First-principles data

According to DFT (r2SCAN), La$_4$SnPTe$_2$ (space group P2/m) has an avg. NN distance at the P site (6 neighbors) of 3.078 Å.
According to DFT (PBEsol), In$_5$AlP$_3$Sb$_3$ (space group Amm2) (on the lattice of In5AlAs3Sb3) (remark: doubtful: a control may not isolate what it is meant to, or may not be quite as described) has an avg. NN distance at the P site (6 neighbors) of 2.845 Å.
At the r2SCAN+D3(BJ) level, PCl5 (space group P21/c) shows an avg. NN distance at the P site (6 neighbors) of 2.411 Å.
According to DFT (PBEsol), CuAgPO$_3$ (space group Pc) has an avg. NN distance at the P site (6 neighbors) of 2.092 Å.
According to r2SCAN+D3(BJ), ordered P$_4$Se$_{0.5}$S$_{2.5}$ (space group C2/m) has an avg. NN distance at the P site (6 neighbors) of 2.660 Å.
According to r2SCAN+D3(BJ), ordered GaPSe$_{1.5}$Te$_{1.5}$ (space group P2/m) has an avg. NN distance at the P site (6 neighbors) of 2.678 Å.
According to hybrid DFT (HSE06), monoclinic Sr4SbPBr2 (space group P2_1/m) has an avg. NN distance at the P site (6 neighbors) of 3.029 Å.
At the hybrid DFT (HSE06) level, Na$_2$ScPSe$_2$S$_2$ (space group P2/m) shows an avg. NN distance at the P site (6 neighbors) of 2.543 Å.